[DFT (PBE)] NaCu4S3O [P3m1] (remark: doubtful: the cell and its end members may not have kept one structure): mixing energy relative to NaCu4S4 and NaCu4O4 in the P-3m1 structure = 32.49 meV per atom